Relaxed structures from a DFT study of a regular Si-Si bond near the interface of SiO2 on Si0.75Ge0.25(001) strained to Si

They can include metastable forms and reference structures, such as a clean host or a free molecule. Learned potentials proposed many of the starting structures, and made any amorphous part.

A reaction's end (FGe20H7O69Si113), relaxed in HSE06:
210
Lattice="10.8886 0 0 0 10.8886 0 0.5327 0.1803 30.2467" pbc="T T T"
O 2.829 8.192 0.175
O 8.331 2.714 0.272
Si 4.417 4.125 0.642
Si 1.672 7.097 0.609
Si 3.947 9.315 0.647
Si 1.293 1.271 0.716
Si 7.256 1.567 0.773
Si 7.47 7.38 0.779
Si 9.159 9.108 0.758
Si 9.449 3.779 0.853
Si 2.831 5.42 1.858
Si 2.829 0.031 1.981
Si 8.331 5.524 1.982
Si 0.107 8.2 1.973
Si 5.595 8.202 1.952
Si 5.687 2.77 2.056
Si 8.3 10.851 2.1
Si 0.061 2.604 2.179
Si 4.219 1.403 3.323
Si 1.515 4.069 3.316
Si 4.217 6.779 3.265
Si 1.478 9.548 3.35
Si 7.006 4.149 3.399
Si 9.71 6.807 3.38
Si 6.864 9.551 3.409
Si 9.623 1.279 3.519
Si 2.886 2.76 4.707
Ge 5.543 5.446 4.744
Si 2.882 8.172 4.654
Si 8.307 8.189 4.707
Si 8.322 2.758 4.773
Ge 0.152 5.409 4.755
Ge 0.132 10.819 4.84
Ge 5.515 10.912 4.783
Ge 1.528 1.397 6.146
Ge 1.546 6.833 6.124
Ge 6.955 6.841 6.141
Si 4.163 9.501 6.135
Ge 6.939 1.411 6.165
Si 4.199 4.077 6.152
Si 9.671 4.059 6.172
Si 9.616 9.477 6.187
Si 0.133 2.727 7.549
Si 5.558 2.757 7.538
Si 2.879 5.446 7.531
Si 8.314 5.428 7.512
Si 5.551 8.196 7.519
Si 11.012 8.153 7.521
Si 2.854 10.873 7.523
Si 8.299 10.888 7.534
Si 4.196 1.381 8.856
Si 9.641 1.372 8.902
Si 1.523 4.071 8.88
Si 6.959 4.082 8.886
Si 4.21 6.831 8.896
Si 9.66 6.791 8.867
Si 1.485 9.513 8.873
Si 6.924 9.539 8.879
Si 2.894 2.741 10.248
Si 8.303 8.167 10.196
Si 8.305 2.745 10.279
Ge 5.579 5.437 10.271
Ge 11.015 5.407 10.256
Si 2.855 8.199 10.258
Ge 5.534 10.912 10.257
Ge 10.996 10.859 10.274
Ge 1.54 1.373 11.646
Si 9.599 9.473 11.626
Ge 6.896 1.418 11.696
Si 4.227 4.064 11.676
Si 9.662 4.068 11.682
Ge 1.518 6.798 11.666
Ge 6.98 6.838 11.665
Si 4.17 9.565 11.661
Si 11.046 2.715 13.015
Si 2.93 5.438 13.048
Si 10.937 8.115 12.998
Si 5.557 8.232 12.971
Si 8.232 10.817 12.971
Si 8.343 5.446 13.057
Si 2.844 10.891 13.1
Si 5.539 2.788 13.15
Si 9.639 1.274 14.219
Si 1.42 9.436 14.311
Si 1.538 4.082 14.367
Si 4.27 6.895 14.36
Si 6.884 9.51 14.401
Si 4.16 1.385 14.523
Si 7.012 4.151 14.468
Si 9.638 6.81 14.473
Si 10.902 10.754 15.586
Si 8.413 2.629 15.653
Si 2.805 8.159 15.684
Ge 11.078 5.421 15.785
Ge 5.763 5.753 15.833
Si 8.263 8.214 15.791
Si 2.935 2.992 15.936
Ge 5.595 10.881 15.883
H 4.859 2.821 16.229
O 1.047 0.904 16.323
F 5.826 2.834 16.339
Si 10.059 3.633 16.945
Si 4.188 4.658 17.146
Si 1.784 6.594 17.1
Si 3.963 9.601 17.08
Si 9.406 9.756 17.08
Si 7.314 1.169 17.154
O 2.265 2.666 17.444
Si 0.766 2.027 17.457
Ge 6.929 7.19 17.502
O 2.98 5.625 17.664
O 8.378 10.905 17.65
H 3.034 10.546 17.757
H 9.583 4.03 18.28
O 4.974 4.041 18.436
O 1.071 7.233 18.41
O 9.97 8.961 18.396
O 6.841 2.013 18.485
Si 5.331 8.576 18.622
O 11.172 1.25 18.785
Si 6.306 3.406 19.121
O 7.525 4.485 19.158
O 9.576 6.426 19.198
Si 10.61 7.683 19.16
Si 7.997 6.031 19.388
O 5.906 9.873 19.464
O 4.758 7.544 19.77
Si 10.905 1.265 20.373
O 5.84 3.097 20.622
O 11.032 8.164 20.642
O 9.322 1.208 20.749
O 0.663 2.626 20.914
O 4.63 0.796 21.043
O 7.744 6.33 20.977
Si 5.626 10.421 20.966
O 0.689 10.8 20.968
O 3.25 2.982 21.259
Si 4.567 7.68 21.378
Si 4.705 2.351 21.482
Si 10.922 9.459 21.601
O 7.03 10.901 21.575
O 1.588 4.981 21.651
O 3.045 7.273 21.727
Si 1.776 3.363 21.81
O 4.928 9.208 21.789
Si 8.582 0.266 21.85
O 9.344 9.729 21.855
O 5.531 6.695 22.207
Si 7.022 6.122 22.417
Si 2.329 6.091 22.563
O 6.979 4.567 22.881
O 5.201 2.542 23.012
O 0.774 9.18 22.998
O 8.723 0.959 23.292
O 1.513 2.838 23.31
O 3.468 5.27 23.364
O 7.725 6.969 23.605
O 1.337 6.72 23.662
Si 6.197 3.513 23.84
H 1.959 3.249 24.055
Si 0.664 8.091 24.18
O 10.024 7.776 24.504
Si 8.082 1.22 24.741
O 7.202 2.574 24.681
O 5.33 4.368 24.906
Si 3.915 5.131 24.897
Si 8.59 7.238 24.944
O 7.178 10.821 25.172
O 1.373 8.657 25.495
O 2.74 4.221 25.555
O 4.047 6.581 25.576
O 9.316 1.459 25.754
O 8.743 5.841 25.761
O 7.95 8.384 25.901
O 5.436 8.837 25.968
H 2.837 10.626 26.105
Si 6.877 9.57 26.164
O 0.759 2.699 26.403
Si 4.537 7.672 26.665
Si 2.145 9.46 26.663
Si 10.153 2.25 26.877
Si 2.032 3.581 26.856
O 9.362 3.628 27.22
Si 8.976 5.207 27.231
O 3.24 8.415 27.286
O 3.121 2.642 27.583
O 5.303 4.162 27.666
O 6.915 10.196 27.664
O 1.621 4.792 27.828
O 5.39 6.843 27.776
O 1.082 9.971 27.773
O 10.184 6.041 27.945
O 5.364 1.461 27.998
O 10.342 1.197 28.1
O 7.604 5.385 28.057
Si 4.57 2.84 28.264
Si 6.025 5.46 28.338
Si 6.153 0.248 28.737
Si 0.581 5.542 28.803
Si 11.021 10.781 28.799
O 9.925 9.76 29.427
O 1.392 6.736 29.528
H 7.725 7.32 29.593
O 5.113 10.211 29.563
O 7.224 0.952 29.712
O 4.411 3.149 29.846
O 10.917 4.475 29.87
O 5.777 5.377 29.943
H 2.38 2.398 29.995
O 0.968 0.361 30.094

A reaction's end (FGe20H7O69Si113), relaxed in HSE06:
210
Lattice="10.8886 0 0 0 10.8886 0 0.5327 0.1803 30.2467" pbc="T T T"
O 2.815 8.187 0.173
O 8.315 2.71 0.27
Si 1.661 7.092 0.613
Si 3.932 9.311 0.642
Si 1.277 1.264 0.722
Si 4.406 4.123 0.651
Si 9.142 9.104 0.747
Si 7.24 1.568 0.78
Si 7.454 7.371 0.771
Si 9.438 3.769 0.853
Si 2.812 5.412 1.859
Si 5.575 8.189 1.945
Si 2.809 0.017 1.983
Si 8.311 5.513 1.976
Si 0.085 8.191 1.968
Si 5.667 2.761 2.064
Si 8.278 10.84 2.096
Si 10.925 2.587 2.184
Si 4.196 1.389 3.323
Si 1.489 4.056 3.31
Si 4.195 6.766 3.265
Si 1.455 9.532 3.35
Si 6.985 4.139 3.401
Si 9.687 6.796 3.374
Si 6.839 9.538 3.403
Si 9.597 1.261 3.521
Si 2.85 2.741 4.698
Ge 5.512 5.426 4.746
Si 2.852 8.15 4.653
Si 8.276 8.17 4.699
Si 8.289 2.736 4.774
Ge 0.121 5.388 4.75
Ge 0.1 10.797 4.839
Ge 5.485 10.89 4.781
Ge 1.495 1.379 6.139
Si 4.155 4.052 6.144
Ge 1.514 6.807 6.123
Ge 6.923 6.823 6.135
Si 4.131 9.478 6.132
Ge 6.904 1.388 6.167
Si 9.637 4.038 6.166
Si 9.58 9.453 6.183
Si 5.5 2.723 7.529
Si 10.979 2.7 7.542
Si 2.838 5.413 7.534
Si 8.272 5.401 7.502
Si 10.97 8.121 7.512
Si 5.515 8.169 7.517
Si 2.812 10.846 7.513
Si 8.258 10.856 7.534
Si 4.153 1.336 8.859
Si 9.598 1.344 8.894
Si 1.473 4.035 8.88
Si 6.89 4.061 8.858
Si 4.173 6.801 8.891
Si 9.616 6.761 8.86
Si 1.44 9.487 8.856
Si 6.885 9.503 8.887
Si 2.839 2.692 10.241
Si 8.217 2.71 10.233
Si 8.262 8.123 10.203
Si 2.81 8.172 10.235
Ge 5.54 5.415 10.278
Ge 10.959 5.375 10.253
Ge 10.947 10.817 10.264
Ge 5.481 10.857 10.27
Ge 1.494 1.31 11.646
Si 4.167 4.03 11.648
Si 9.538 4.044 11.625
Ge 1.472 6.784 11.638
Si 9.556 9.432 11.63
Ge 6.85 1.377 11.686
Ge 6.943 6.81 11.698
Si 4.122 9.492 11.677
Si 10.891 2.653 12.894
Si 2.855 5.4 13.003
Si 10.9 8.077 13.002
Si 5.508 8.174 13.03
Si 8.163 10.755 12.969
Si 5.468 2.74 13.115
Si 8.29 5.407 13.101
Si 2.806 10.819 13.113
Si 9.574 1.216 14.188
Si 1.338 4.049 14.164
Si 4.243 6.77 14.391
Si 1.4 9.35 14.352
Si 4.122 1.35 14.491
Si 6.903 4.084 14.461
Si 9.615 6.794 14.508
Si 6.817 9.503 14.459
Si 8.317 2.594 15.576
Si 2.77 2.938 15.583
H 3.682 4.126 15.602
Si 10.873 10.726 15.569
Si 2.824 8.056 15.723
Ge 11.094 5.377 15.773
Si 8.23 8.204 15.831
Ge 5.749 5.637 15.915
Ge 5.532 10.943 15.937
O 1.029 0.858 16.313
Si 9.954 3.612 16.848
O 2.112 2.868 17.112
Si 3.966 9.545 17.097
Si 9.38 9.775 17.083
Si 7.289 1.23 17.153
Si 1.897 6.425 17.151
Si 0.716 2.072 17.345
F 4.454 2.983 17.432
Si 4.465 4.599 17.54
Ge 6.985 7.098 17.567
O 8.348 10.947 17.649
O 3.069 5.424 17.77
H 2.994 10.41 17.822
H 9.474 4.029 18.17
O 6.897 2.249 18.375
O 1.162 7.172 18.398
O 10.059 8.985 18.356
Si 5.372 8.546 18.635
O 0.397 1.37 18.765
O 5.43 4.61 18.855
Si 10.737 7.734 19.144
Si 6.571 3.534 19.313
O 9.701 6.495 19.283
O 5.92 9.879 19.449
O 7.899 4.445 19.503
Si 8.153 6.058 19.517
O 4.756 7.568 19.801
Si 11.006 1.351 20.351
O 11.205 8.27 20.591
O 9.42 1.284 20.733
O 6.037 2.954 20.699
O 0.769 2.701 20.904
Si 5.695 10.426 20.962
O 0.791 10.889 20.959
O 4.669 0.776 21.105
O 7.828 6.475 21.065
O 3.383 3.043 21.18
Si 4.619 7.702 21.41
Si 4.791 2.339 21.506
O 7.121 10.94 21.485
O 1.696 5.027 21.634
Si 11.029 9.538 21.573
Si 8.663 0.315 21.804
Si 1.914 3.413 21.776
O 3.094 7.349 21.794
O 5.058 9.208 21.823
O 9.441 9.787 21.786
O 5.556 6.677 22.219
Si 7.062 6.172 22.465
Si 2.375 6.14 22.586
O 7.032 4.603 22.897
O 5.211 2.586 23.049
O 0.82 9.232 22.996
O 8.75 0.969 23.27
O 1.698 2.847 23.268
O 3.497 5.312 23.402
O 1.331 6.749 23.647
O 7.708 7.022 23.677
Si 6.237 3.55 23.854
H 2.128 3.258 24.022
Si 0.684 8.132 24.168
O 10.038 7.833 24.495
Si 8.109 1.227 24.72
O 7.241 2.59 24.673
O 5.381 4.412 24.924
Si 3.952 5.152 24.928
Si 8.622 7.284 24.982
O 7.201 10.831 25.159
O 1.405 8.674 25.488
O 2.785 4.22 25.57
O 4.058 6.598 25.614
O 9.341 1.458 25.736
O 8.787 5.876 25.778
O 7.998 8.423 25.955
O 5.47 8.841 25.973
H 2.836 10.661 26.117
Si 6.9 9.595 26.173
O 0.766 2.707 26.38
Si 4.558 7.697 26.688
Si 2.156 9.483 26.665
Si 10.165 2.255 26.863
Si 2.033 3.587 26.85
O 9.37 3.634 27.207
Si 8.978 5.21 27.239
O 3.264 8.456 27.295
O 3.099 2.641 27.603
O 5.267 4.181 27.675
O 6.914 10.231 27.665
O 1.601 4.799 27.811
O 5.399 6.864 27.806
O 1.076 9.971 27.769
O 5.348 1.474 28.001
O 7.589 5.367 28.04
O 10.165 6.041 27.987
O 10.35 1.206 28.091
Si 4.55 2.849 28.273
Si 6.016 5.465 28.348
Si 6.136 0.261 28.742
Si 0.575 5.533 28.813
Si 11.015 10.783 28.792
O 9.912 9.766 29.419
O 1.39 6.726 29.53
H 7.707 7.311 29.585
O 5.098 10.213 29.559
O 7.201 0.96 29.721
O 4.397 3.15 29.856
O 10.927 4.455 29.88
H 2.369 2.398 30.013
O 5.78 5.368 29.954
O 0.96 0.356 30.09
